r2SCAN ΔSCF on r2SCAN+rVV10 geometries gives a Co atom (in C5H5Co; bonded to 5 C, and to 2 O of the surface) of the adsorbed product of the step O-H* + CoCp2 → O-Co(C5H5)* + CpH on hydroxylated monoclinic HfO2(-111), with 2.3 terminal OH and 2.3 bridging OH per nm² (coverage 0.76 per nm²) (remark: not checked against measurements; the product may have lower forms; about the mean of a spin-split line; less sure for a transition metal in a compound) an initial-state part of the Co 2p3/2 shift (relative to Co bonded to 7 C in gaseous CoCp(CO)2) of -0.67 eV.